Computed values

Calculations on VAuGa2 in P4/mmm with r2SCAN meta-GGA yield a nearest-neighbour bond length d(Au–Ga) of 2.76 Å and a nearest-neighbour bond length d(V–Ga) of 2.76 Å.

Calculations on triclinic Sr₂OsO₆H in P1, no. 1 with r2SCAN meta-GGA yield a nearest-neighbour bond length d(O–H) of 0.97 Å, a nearest-neighbour bond length d(Os–O) of 1.79 Å and a nearest-neighbour bond length d(Sr–O) of 2.45 Å.

Calculations on orthorhombic GaLaN in Cmcm, no. 63 with r2SCAN meta-GGA yield a nearest-neighbour bond length d(Ga–N) of 1.92 Å and a nearest-neighbour bond length d(La–N) of 2.39 Å.

Calculations on Hf4Fe3Ni in Pmmm with r2SCAN meta-GGA yield a nearest-neighbour bond length d(Hf–Fe) of 2.69 Å and a nearest-neighbour bond length d(Hf–Ni) of 2.73 Å.

With r2SCAN meta-GGA, we obtain for orthorhombic MgCO₃ in Pnma, no. 62 a nearest-neighbour bond length d(C–O) of 1.28 Å and a nearest-neighbour bond length d(Mg–O) of 2.07 Å.

Calculations on tetragonal W₂V in I4/mmm, no. 139 with r2SCAN meta-GGA yield a nearest-neighbour bond length d(V–W) of 2.68 Å.

With r2SCAN meta-GGA, we obtain for Pd3SnTe in Pmc21 a nearest-neighbour bond length d(Pd–Te) of 2.67 Å and a nearest-neighbour bond length d(Pd–Sn) of 2.68 Å.

Calculations on Cs6AgCl5 in C2/m with r2SCAN+rVV10 yield a nearest-neighbour bond length d(Cs–Cl) of 3.39 Å and a nearest-neighbour bond length d(Cs–Ag) of 3.61 Å.

With r2SCAN meta-GGA, we obtain for tetragonal Au₂PbF₈ in I422, no. 97 a nearest-neighbour bond length d(Au–F) of 1.94 Å and a nearest-neighbour bond length d(Pb–F) of 2.54 Å.

Calculations on cubic AlGaNiFe in F4̄3m, no. 216 with r2SCAN meta-GGA yield a nearest-neighbour bond length d(Fe–Al) of 2.50 Å, a nearest-neighbour bond length d(Fe–Ga) of 2.50 Å and a nearest-neighbour bond length d(Ni–Ga) of 2.50 Å.

Calculations on cubic SnIrTa₆ in Pm3̄, no. 200 with r2SCAN meta-GGA yield a shortest Ta–Ta bond length of 2.56 Å, a nearest-neighbour bond length d(Ta–Ir) of 2.90 Å and a nearest-neighbour bond length d(Ta–Sn) of 2.93 Å.

Calculations on orthorhombic Cu₂Rb₂Cl₅ in Ima2, no. 46 with r2SCAN+rVV10 yield a nearest-neighbour bond length d(Cu–Cl) of 2.26 Å and a nearest-neighbour bond length d(Rb–Cl) of 3.12 Å.

Calculations on monoclinic B₄PoO₈ in C2/c, no. 15 with r2SCAN meta-GGA yield a nearest-neighbour bond length d(B–O) of 1.42 Å and a nearest-neighbour bond length d(Po–O) of 2.10 Å.

With r2SCAN meta-GGA, we obtain for hexagonal NbHfCAs in P6̄m2, no. 187 a nearest-neighbour bond length d(Nb–C) of 2.28 Å, a nearest-neighbour bond length d(Hf–C) of 2.29 Å, a nearest-neighbour bond length d(Nb–As) of 2.66 Å and a nearest-neighbour bond length d(Hf–As) of 2.71 Å.

With r2SCAN meta-GGA, we obtain for orthorhombic Rh₁₄NiCo in Amm2, no. 38 a nearest-neighbour bond length d(Co–Rh) of 2.62 Å, a nearest-neighbour bond length d(Ni–Rh) of 2.62 Å and a shortest Rh–Rh bond length of 2.63 Å.

With r2SCAN meta-GGA, we obtain for monoclinic IrLiFr₃O₄ in C2/c, no. 15 a nearest-neighbour bond length d(Ir–O) of 1.92 Å, a nearest-neighbour bond length d(Li–O) of 1.99 Å and a nearest-neighbour bond length d(Fr–O) of 3.06 Å.

Calculations on tetragonal PaFe₂BiO₈ in I4̄m2, no. 119 with r2SCAN+U yield a nearest-neighbour bond length d(Fe–O) of 1.85 Å, a nearest-neighbour bond length d(Bi–O) of 2.15 Å and a nearest-neighbour bond length d(Pa–O) of 2.17 Å.

With r2SCAN+rVV10, we obtain for CsFePuSe3 in Cmcm a nearest-neighbour bond length d(Fe–Se) of 2.43 Å, a nearest-neighbour bond length d(Pu–Se) of 2.87 Å and a nearest-neighbour bond length d(Cs–Se) of 3.60 Å.

Calculations on monoclinic AgPdCa₃ in P2₁/c, no. 14 with r2SCAN meta-GGA yield a shortest Pd–Pd bond length of 2.87 Å, a nearest-neighbour bond length d(Ca–Pd) of 2.89 Å and a shortest Ag–Ag bond length of 2.98 Å.

With r2SCAN+rVV10, we obtain for BaPt2As in I-42d a nearest-neighbour bond length d(Pt–As) of 2.41 Å and a nearest-neighbour bond length d(Ba–Pt) of 3.44 Å.

Calculations on orthorhombic Ac₄O₄Se₃ in Amm2, no. 38 with r2SCAN meta-GGA yield a nearest-neighbour bond length d(Ac–O) of 2.45 Å and a shortest Se–Se bond length of 2.50 Å.

With r2SCAN meta-GGA, we obtain for orthorhombic AlPd₅Mn₂ in Pbam, no. 55 a nearest-neighbour bond length d(Pd–Al) of 2.55 Å and a nearest-neighbour bond length d(Mn–Pd) of 2.66 Å.

With r2SCAN+rVV10, we obtain for monoclinic C₄H₁₄F₆N₂O₆P₂U₂ in P2₁/c, no. 14 a nearest-neighbour bond length d(N–H) of 1.03 Å, a nearest-neighbour bond length d(H–C) of 1.09 Å, a nearest-neighbour bond length d(H–P) of 1.40 Å, a nearest-neighbour bond length d(P–O) of 1.52 Å, a nearest-neighbour bond length d(H–F) of 1.67 Å and a nearest-neighbour bond length d(U–F) of 2.18 Å.

With r2SCAN meta-GGA, we obtain for orthorhombic InAgCa₂ in Pmma, no. 51 a nearest-neighbour bond length d(Ca–Ag) of 3.18 Å and a nearest-neighbour bond length d(Ca–In) of 3.27 Å.